DFT results

| Formula | Symmetry | Method | Result |
|---|---|---|---|
| manganese tin fluoride MnSnF6 | No. 149 | r²SCAN+U | distance to the next valence band of its spin 0.02 eV |
| Fe2HfSnO6 | P1 | HSE06 | calculated least direct gap 2.68 eV; calculated band gap with spin-orbit coupling 2.58 eV |
| magnesium manganese telluride MgMn2Te4 | No. 227 | r²SCAN+rVV10 | field gradient Vzz (Mg) 0.00 ×10²¹ V/m²; field gradient Vzz (Mn) -0.27 ×10²¹ V/m²; field gradient's asymmetry (Mn) 0.00; quadrupole coupling size (Mn) 2.14 MHz; highest NQR line (Mn) 0.641 MHz; field gradient Vzz (Te) -7.85 ×10²¹ V/m² |
| magnesium palladium antimonide MgPd5Sb | No. 123 | r2SCAN | formation energy -0.51 eV per atom |
| Tl3Ba2US6 | C2/m | r²SCAN+rVV10 | mean Bader basin volume (Tl) 32.6 Å³; mean Bader basin volume (Ba) 27.3 Å³; mean Bader basin volume (U) 18.6 Å³; mean Bader basin volume (S) 31.0 Å³ |
| lithium tantalum chloride LiTaCl6 | No. 162 | r²SCAN + spin-orbit coupling | valence spin splitting 0.00 meV; valence spin splitting coefficient α 0.00 eV Å; conduction spin splitting 0.00 meV; conduction spin splitting coefficient α 0.00 eV Å |
| Fe8Al | I4/mmm | r2SCAN | net magnetic moment 2.29 μB per atom |
| cubic Zn3B7O13Cl boracite | - | r2SCAN | field gradient Vzz (Zn) 12.3 ×10²¹ V/m²; field gradient's asymmetry (Zn) 0.00; quadrupole coupling size (Zn) 36.4 MHz; highest NQR line (Zn) 10.9 MHz; field gradient Vzz (Cl) 0.00 ×10²¹ V/m² |
| Cs2LiIrF6 | Fm-3m | r²SCAN shifted to the HSE06 gap | onset of direct absorption at 10 per μm 8.16 eV; direct absorption at 589 nm 0.00 per μm; efficiency of an ideal solar cell 0.5 μm thick by direct absorption 0.0 % |
| calcium tin sulfide CaSn2S4 | No. 62 | r²SCAN+rVV10 | mean Bader basin volume (Ca) 13.9 Å³; mean Bader basin volume (Sn) 20.9 Å³; mean Bader basin volume (S) 33.4 Å³ |
| W-Fe compound WFe3 | No. 123 | r2SCAN | states at Fermi level with spin-orbit coupling 0.52 per eV per atom; cohesive energy with spin-orbit coupling 5.25 eV/atom |
| Ti5AuSb3 | P63/mcm | r2SCAN | reflectance (450 nm) 39 %; reflectance (550 nm) 44 %; reflectance (633 nm) 50 %; reflectance (650 nm) 52 % |
| NaSCN·2H2O | C2/c | r²SCAN+rVV10 | mean electron effective mass 0.67 electron masses |
| Mg-Ti-Pd compound Mg5TiPd6 | No. 65 | r2SCAN | resistivity times mean free path along worst axis 21.5 ×10⁻¹⁶ Ω m² |
| CaAg2F6 | P-1 | r²SCAN+rVV10 | mean spins with what they induce (Ag) 1 μB |
| C3H3LiMnO6 | No. 198 | r²SCAN+U+rVV10 | largest spin moment within a sphere 4.28 μB; mean spin splitting in the top 1 eV of filled states 0.002 eV; mean spin splitting in the bottom 1 eV of empty states 0.011 eV; best other order less best altermagnet 0.0 meV per magnetic atom |
| cesium bismuth selenide CsBi3Se5 | No. 62 | r²SCAN shifted to the HSE06 gap + spin-orbit coupling | calculated onset above band gap 0.11 eV; onset of direct absorption at 10 per μm 1.62 eV; direct absorption at 589 nm 39 per μm; efficiency of an ideal solar cell 0.5 μm thick by direct absorption 26.9 % |
| FrHgAs | P63/mmc | HSE06 | calculated band gap 0.00 eV |
| ScNi3Al9 | R32 | r2SCAN | resistivity times mean free path along worst axis 37.5 ×10⁻¹⁶ Ω m² |
| A15 Nb3Au | - | r2SCAN | density 11.1 g/cm³ |
| Co7Ru | Fm-3m | r2SCAN | mean Bader charge (Co) 0.06 e; mean Bader charge (Ru) -0.39 e |
| palladium bismuth antimonide Pd5Bi2Sb2 | No. 12 | r2SCAN | mean Bader charge (Pd) -0.33 e; mean Bader charge (Bi) 0.41 e; mean Bader charge (Sb) 0.41 e |
| BaGe2As2 | No. 105 | r²SCAN+rVV10 | elastic constant (C11) 107 GPa; elastic constant (C12) 18.7 GPa; elastic constant (C13) 30.9 GPa; elastic constant (C33) 91.3 GPa; elastic constant (C44) 33.9 GPa; elastic constant (C66) 24.0 GPa |
| yttrium chromium protactinium oxide YCrPaO6 | No. 149 | r2SCAN | nearest neighbours (Cr–O) 1.94 Å; nearest neighbours (Pa–O) 2.20 Å; nearest neighbours (Y–O) 2.23 Å |